Calculated properties

Formula & Functional & Remark & Thermochemical reaction threshold ΔE(0 K) [eV] \\
\hline
gas-phase reaction e + TeBr → Br⁺ + Te + 2e & r²SCAN-D4//ωB97X-D3(BJ) & not checked against measurements & 14.15 \\